When In substituting for Sn in SnGe9Si2 (P-4m2) (1 in 4) is calculated with DFT (LDA) (remark: doubtful: it includes the strain energy of another functional's geometry), the substitution energy is 0.13 eV. When Cu2CdIn2Se5 (Cm) is calculated with SevenNet-l3i5 (machine-learned potential) (remark: without LO-TO splitting), the highest zone-center phonon is 209 cm⁻¹.